Relaxed structures from a DFT study of the etch step (*Si)2(*SiH)Si• + XeF2(g) → (*Si)2(*SiH)SiF + XeF(g) (the dangling bond taking F from XeF2) on Si(100)-(2×1), with one H on each dimer atom

They can include metastable forms, forms that only their symmetry keeps from distorting, and reference structures, such as a clean host or a free molecule. Many lattices were held, and may come from another functional. Learned potentials proposed many of the starting structures, and made any amorphous part.

A slab (2 F, 23 H, 56 Si and 1 Xe atoms, net moment 1 μB), relaxed in r2SCAN+rVV10 with the first 32 atoms held:
82
Lattice="10.8715 0 0 0 10.8715 0 0 0 27.5" pbc="T T F"
H 0.806 0.806 6.005
H 6.239 0.804 6
H 1.912 1.912 6.005
H 7.35 1.914 6
H 3.524 3.524 6.005
H 8.957 3.522 6
H 4.63 4.63 6.005
H 10.068 4.632 6
H 0.804 6.239 6
H 6.242 6.242 6.005
H 7.348 7.348 6.005
H 1.914 7.35 6
H 3.522 8.957 6
H 8.959 8.959 6.005
H 4.632 10.068 6
H 10.066 10.066 6.005
Si 0 0 6.928
Si 5.436 0 6.928
Si 2.718 2.718 6.928
Si 8.154 2.718 6.928
Si 0 5.436 6.928
Si 5.436 5.436 6.928
Si 2.718 8.154 6.928
Si 8.154 8.154 6.928
Si 4.077 1.359 8.287
Si 9.513 1.359 8.287
Si 1.359 4.077 8.287
Si 6.795 4.077 8.287
Si 4.077 6.795 8.287
Si 9.513 6.795 8.287
Si 1.359 9.513 8.287
Si 6.795 9.513 8.287
Si 8.135 0.023 9.649
Si 5.471 2.688 9.65
Si 10.846 2.742 9.642
Si 8.172 5.41 9.64
Si 2.697 5.453 9.643
Si 0.019 8.144 9.64
Si 5.409 8.177 9.642
Si 2.738 10.848 9.64
Si 1.346 1.349 10.911
Si 4.079 4.066 10.915
Si 6.787 6.788 10.91
Si 9.517 9.523 10.931
Si 6.816 1.36 11.102
Si 9.509 4.076 11.078
Si 1.363 6.807 11.059
Si 4.073 9.515 11.077
Si 2.711 2.692 12.223
Si 5.434 5.423 12.235
Si 8.145 8.148 12.217
Si 0.008 0.008 12.262
Si 10.851 5.469 12.446
Si 5.432 -0.001 12.48
Si 8.184 2.722 12.52
Si 2.718 8.146 12.475
Si 1.476 4.087 13.606
Si 3.997 1.431 13.725
Si 6.722 4.151 13.732
Si 4.157 6.724 13.722
Si 9.425 6.878 13.717
Si 6.859 9.422 13.701
Si 1.287 9.564 13.725
Si 9.626 1.286 13.785
Si 4.932 3.216 14.942
Si 3.226 4.92 14.914
Si 7.645 5.944 14.947
Si 5.946 7.646 14.945
Si 10.351 8.655 14.947
Si 8.629 10.342 14.93
Si 2.304 0.401 14.985
Si 0.372 1.723 15.486
H 0.542 3.113 15.982
H 5.29 2.85 16.344
H 8.035 5.567 16.337
H 5.564 8.038 16.333
H 10.723 8.267 16.337
H 8.209 10.693 16.315
H 2.818 10.753 16.287
F 2.784 5.325 16.412
F 10.669 0.925 16.782
Xe 2.649 2.503 18.74
